## non-crystalline SiO2 with 4.1 surface OH groups per square nanometer, reaction O-H* + HfCp2Cl2 → O-Hf(C5H5)2Cl* + HCl (HfCp2Cl2 = dichlorobis(cyclopentadienyl)hafnium), 1.45 nm² of surface per supercell
HSE06-D3(BJ)//r2SCAN+rVV10 results
remark: r2SCAN+rVV10 missed its lab check on barriers; a lower path may exist; one patch of a glass that a learned potential made; the adsorbed and transition states count from slightly different forms of the surface; the slab has a lower form
activation barrier (from the adsorbed state): 1.04 eV

## otherwise H-passivated Si(110) surface, reaction SnCl4(g) → SnCl3* + Cl* (dissociative adsorption) at two top atoms that surface each other across a trough (bare Si and bare Si), slab model with a 1.25 nm² lateral cell
r2SCAN+rVV10 results
remark: this method missed its lab check on barriers; no saddle was found
activation barrier (from the start of the path): 0.00 eV